First-principles data

compound; space group; system; theory; result
TiTa; No. 221; -; PBEsol; "density of states within about 0.2 eV of the Fermi energy 2.058 states/eV per atom; Fermi-surface average of v_F 3.655 10⁵ m/s"
Ga₂NAs; No. 156; -2.4% biaxial strain in the (0001) plane; PBEsol; "density of states within about 0.2 eV of the Fermi energy 0.160 states/eV per atom; Fermi-surface average of v_F 4.111 10⁵ m/s; strain energy E_s 12.57 meV/atom; average in-plane stress (tensile positive) -5.107 GPa"
Hf₃AlC; No. 221; -; LDA; "density of states within about 0.2 eV of the Fermi energy 0.452 states/eV per atom; Voigt–Reuss–Hill shear modulus 84.44 GPa; aggregate Young's modulus Y (VRH) 217.2 GPa; elastic constant C11 333.2 GPa; elastic constant C12 86.91 GPa; elastic constant C44 65.31 GPa"
TiNbRu₂; No. 123; -; AM05; "density of states within about 0.2 eV of the Fermi energy 0.754 states/eV per atom; Fermi-surface average of v_F 3.531 10⁵ m/s"